Within DFT-PBE, SnIn [P6_3/mmc, hexagonal] (remark: doubtful: the k-mesh, or the interpolation on it, may be too coarse) is found to have a density of states within about 0.2 eV of the Fermi level of 0.546 states/eV per atom and a mean Fermi velocity of 10.82 10⁵ m/s.

Within DFT-r2SCAN, titanium nitride [Fm-3m, cubic] (lattice fixed to that of InN) is found to have a density of states within about 0.2 eV of the Fermi level of 0.635 states/eV per atom and a mean Fermi velocity of 5.140 10⁵ m/s.